{"compound": "Nb1 O5 V1", "space_group": "C2, #5", "system": "neutral O vacancy (Vac_O) (site 1 of 6), supercell of 28 atoms", "method": "HSE06", "calculated HOMO-LUMO gap [eV]": 1.855}